DFT results

[PBE] La₃C₂I (space group P-3m1, #164): density = 6.173 g/cm³, mean distance to the nearest neighbour = 2.790 Å, lattice constant a = 3.953 Å, lattice constant c = 11.28 Å, mean distance from the La site to its first shell of neighbours = 2.730 Å
[PBE] V₆CoNi (space group Pm-3, #200): density = 6.967 g/cm³, mean distance to the nearest neighbour = 2.389 Å, lattice constant a = 4.655 Å, mean distance from the Co site to its 12 nearest neighbours = 2.600 Å
[PBE] pyrolusite (MnO₂) (remark: not the ground state): density = 5.049 g/cm³, mean distance to the nearest neighbour = 1.892 Å, lattice constant a = 4.455 Å, lattice constant c = 2.882 Å, mean distance from the Mn site to its 6 nearest neighbours = 1.903 Å; vs observed: density = 5.08 g/cm³ (pyrolusite), a = 4.39, c = 2.87 Å (pyrolusite (β, rutile type))
[PBEsol] Nb₂PbS (space group Imm2, #44): density = 9.314 g/cm³, mean distance to the nearest neighbour = 2.579 Å, lattice constant a = 3.100 Å, lattice constant b = 3.308 Å, lattice constant c = 14.78 Å, mean distance from the Pb site to its 6 nearest neighbours = 3.061 Å
[PBE] antiperovskite Sc3InN (space group Pm-3m), -0.5% biaxial strain in the (001) plane: density = 4.938 g/cm³, mean distance to the nearest neighbour = 2.412 Å, shortest distance from Sc to its first shell of neighbours = 2.224 Å, longest distance from Sc to its first shell of neighbours = 2.241 Å, strain normal to the (001) plane = 0.253 %
[PBEsol] CuRuSeTe (space group R3m): density = 8.544 g/cm³, mean distance to the nearest neighbour = 2.549 Å, lattice constant a = 3.689 Å, lattice constant c = 18.37 Å, mean distance from the Ru site to its 6 nearest neighbours = 2.598 Å
[PBEsol] VZr2NbSi4 (space group Pmm2): density = 5.715 g/cm³, mean distance to the nearest neighbour = 2.631 Å, lattice constant a = 3.611 Å, lattice constant b = 7.643 Å, lattice constant c = 4.618 Å, mean distance from the V site to its 12 nearest neighbours = 2.836 Å
[PBEsol] beta-Ti: density = 4.822 g/cm³, mean distance to the nearest neighbour = 2.777 Å, lattice constant a = 3.206 Å, mean distance from the Ti site to its 8 nearest neighbours = 2.777 Å; vs observed: density = 4.31 g/cm³ (β, cubic), a = 3.32 Å (bcc)
[PBEsol] Co₄GeSi (space group Pmn2₁, #31): density = 8.754 g/cm³, mean distance to the nearest neighbour = 2.307 Å, lattice constant a = 3.709 Å, lattice constant b = 4.883 Å, lattice constant c = 7.048 Å, mean distance from the Co site to its 13 nearest neighbours = 2.519 Å
[r2SCAN] Ni₂Cu₃Al₃ (space group C2/m, #12): density = 6.607 g/cm³, mean distance to the nearest neighbour = 2.408 Å, lattice constant a = 8.546 Å, lattice constant b = 3.940 Å, lattice constant c = 6.233 Å, β of the conventional cell = 111.3 °
[PBE] TaRuGe (space group P4/nmm, #129): density = 12.10 g/cm³, mean distance to the nearest neighbour = 2.534 Å, lattice constant a = 3.817 Å, lattice constant c = 6.682 Å, mean distance from the Ru site to its 9 nearest neighbours = 2.763 Å
[PBE] InB₃P₄ (space group R3m, #160): density = 3.700 g/cm³, mean distance to the nearest neighbour = 2.038 Å, lattice constant a = 3.168 Å, lattice constant c = 41.99 Å, mean distance from the B site to its 4 nearest neighbours = 1.951 Å